Within transition-state theory on optB88-vdW//r²SCAN+rVV10, the reaction Si-H* + EtOH → Si-OEt* + H2 (EtOH = ethanol) on Si(100)-(2×1):H with one H per dimer atom (surface cell area 1.18 nm², p = 10 Pa) (remark: r2SCAN+rVV10 missed its lab check on sticking probabilities; with estimated vibrations) is found to have a base-10 logarithm of the unimolecular rate constant from the adsorbed state in s⁻¹ at 250 °C of -0.8. the (100) 180° DW in polar Pca21-phase HfO2 (with the tetragonal pattern reversed and the polar layers shifted by half a cell) was studied in DFT-r2SCAN (remark: not checked against measurements), where its EDW equals 876.6 mJ/m², its Em of the whole wall for one step, with O retained in its cation tetrahedron equals 349.8 mJ/m² and its change in polarization across the wall, with oxygen staying in its cation tetrahedron equals 104.2 μC cm⁻². gaseous SbOF2 (name: difluorooxoantimony) was studied in binary-encounter-Bethe (BEB) theory on Hartree-Fock orbitals with an ωB97M-V threshold (remark: not checked against measurements), where its total electron-impact ionization cross section at 100 eV equals 6.26 Å², its total electron-impact ionization cross section at 200 eV equals 5.54 Å², its total electron-impact ionization cross section at 500 eV equals 3.55 Å² and its total electron-impact ionization cross section at 1000 eV equals 2.23 Å². Within DFT-PBEsol, polar o-HfO2 with 12.5% of the cations replaced by Er and 3.12% of the O sites left vacant as compensation (fully relaxed at zero stress, one Hf28Er4O62 special quasirandom structure, uniform switching path that exchanges the polar and spacer layers) (remark: the same calculation in r2SCAN+rVV10 missed its lab check; real films switch at far lower fields) is found to have an intrinsic coercive field for forward switching, from the steepest slope of the energy path of 8.8 MV/cm and an intrinsic coercive field from the maximum slope of the switching path, backward of 3.5 MV/cm.